We ran GLLB-SC on antifluorite Mg2Ge (space group Fm-3m) (at 3 GPa) and found that its conduction-band effective mass is 0.24 m_e. In the lab, Mg2Ge (Fm-3m) at ambient pressure shows an electron mass of 0.18 m_e.
When hcp V (space group P63/mmc) is calculated with AM05, the DOS within ~0.2 eV of EF is 1.693 states/eV per atom.